Calculated properties

Task: estimate the LAK with a full core hole on r²SCAN geometries result for an O atom (of a hydroxyl; neighbours In at 2.15 Å (which has 6 O), In at 2.19 Å (6 O), In at 2.48 Å (6 O); H at 0.964 Å; 0.96 Å from the defect) at interstitial H (charge +1; as a hydroxyl; nearest metals In at 2.6 Å, Zn at 2.7 Å, In at 2.8 Å, Ga at 3.0 Å and In at 3.1 Å) in amorphous InGaZnO4 of low density (5.53 g/cm³) (1 eV broadening, energy scale calibrated to ZnO's measured peak) (remark: such values missed their lab check; a learned potential made the glass).
Answer: O K-edge onset energy (σ = 0.25 Mb) 532.60 eV, O K-edge absorption centroid position in the 528–548 eV window 539.35 eV, O K-edge NEXAFS peak position (1st of 2) 535.0 eV and energy position of oxygen K-edge XANES peak 2 of 2 541.5 eV